NpBa<sub>2</sub>O<sub>4</sub> (I4/mmm) by r2SCAN -> nearest neighbours (Np–O) 2.22 Å, nearest neighbours (Ba–O) 2.51 Å
Y<sub>3</sub>PTe<sub>2</sub> (P-3m1) by r2SCAN+rVV10 -> nearest neighbours (Y–P) 2.80 Å, nearest neighbours (Y–Te) 3.05 Å
Zn<sub>8</sub>Hf<sub>3</sub>Sc (P3m1) by r2SCAN -> nearest neighbours (Zn–Zn) 2.52 Å, nearest neighbours (Hf–Zn) 2.97 Å, nearest neighbours (Sc–Zn) 3.02 Å
Co<sub>8</sub>MnMg<sub>3</sub> (R3m) by r2SCAN -> nearest neighbours (Co–Co) 2.38 Å, nearest neighbours (Mg–Co) 2.76 Å, nearest neighbours (Mn–Co) 2.76 Å